Calculated properties

Compound  System  Functional  Remark  ΔE$_{ads}$, reactive, from the gas phase (exothermic < 0) [eV]
hexafluorobutadiene adsorbed on GaN(0001), with OH on three in four of the top Ga atoms and H2O on the rest  coverage 0.95 per nm², reacted: split into C4H2OF5 (with H2O from the surface, on O) and F (on Ga), 1 C-F bond opened  r²SCAN+rVV10  not checked against measurements; the slab has an unscreened polarization field; the surface is metastable, as it has a lower form; other products may be lower  -2.95
CO on α-cristobalite SiO$_{2}$(101) with 4.9 OCH$_{3}$/nm²  coverage 0.61 per nm², reacted: C2H3O (with CH3 from the surface, on O)  rev-vdW-DF2//r²SCAN+rVV10  not checked against measurements; other products may be lower  -1.45
SiMe3(NHSiMe3) adsorbed on bare wurtzite ZnO(10-10)  coverage 0.54 per nm², reacted: split into Si2C5H16N (on O and Zn) and CH3 (on Zn), 1 Si-C bond opened  r²SCAN+rVV10  not checked against measurements; other products may be lower  -2.61
C$_{2}$H$_{6}$ adsorbed on bare Ti-terminated TiN(111)  coverage 1.08 per nm², reacted: split into C2H2 (on Ti) and 4 × H (on Ti), 4 C-H bonds opened  vdW-DF2  the same calculation in r2SCAN+rVV10 missed its lab check; other products may be lower  -4.79
Si(OEt)4 adsorbed on bare θ-TaN(0001), ending in Ta  coverage 1.12 per nm², reacted: split into SiC6H15O3 (on Ta) and C2H5O (on Ta), 1 Si-O bond opened  vdW-DF2  the same calculation in r2SCAN+rVV10 missed its lab check; the surface is metastable, as it has a lower form; other products may be lower  -3.63
adsorbed O$_{2}$ on 4H-SiC(000$\bar{1}$):H with every surface C site bearing one H  coverage 1.02 per nm², reacted: O2H (with H from the surface, on C)  RPBE-D3//r²SCAN+rVV10  not checked against measurements; other products may be lower  -0.17
hexafluorobutadiene adsorbed on bare monoclinic HfO2(001)  coverage 0.95 per nm², reacted: split into C4F4 (on Hf and O) and 2 × F (on Hf), 2 C-F bonds opened  RPBE-D3//r²SCAN+rVV10  not checked against measurements; the surface is metastable, as it has a lower form; other products may be lower  -4.08
hexafluoroacetylacetone (enol) adsorbed on Si(100)-(2×1), with one F on each dimer atom  coverage 0.85 per nm², reacted: 1 of its O on 1 Si, 1 of its C on 1 Si, inserted into a surface bond, and in the adsorbate 1 O-H bond opened and 1 O-H bond formed, and in the surface 1 Si-Si bond opened  RPBE-D3//r²SCAN+rVV10  not checked against measurements; other products may be lower  -0.69
AlEt3 adsorbed on bare bixbyite In2O3(111)  coverage 0.56 per nm², reacted: split into AlC4H10 (on O) and C2H5 (on O), 1 Al-C bond opened  rev-vdW-DF2//r²SCAN+rVV10  not checked against measurements; electrons probably enter the slab's conduction band, so it's sensitive to the cell and method; counts from the monomer, though the vapour can be largely dimers; other products may be lower  -3.58
Ti(NMe2)4 adsorbed on bare rutile TiO2(110)  coverage 0.87 per nm², reacted: split into TiC6H18N3 (on O and Ti) and C2H6N (on Ti), 1 Ti-N bond opened  r²SCAN+rVV10  not checked against measurements; depends on the slab's thickness; other products may be lower  -3.46
CoCp(CO)2 adsorbed on a free monolayer of MoS2, with one top S in 16 missing  coverage 0.72 per nm², reacted: split into CoC6H5O (unbound) and CO (on Mo), 1 Co-C bond opened and 1 Co-O bond formed  rev-vdW-DF2//r²SCAN+rVV10  not checked against measurements; other products may be lower  -0.77
CF$_{2}$ adsorbate on bixbyite Y$_{2}$O$_{3}$(111) bearing 9.3 F per nm² from fluorination  coverage 0.52 per nm², reacted: split into CF (on O and Y) and F (on Y), 1 C-F bond opened  HSE06-D3//r²SCAN+rVV10  not checked against measurements; one of several forms of this termination; other products may be lower  -2.32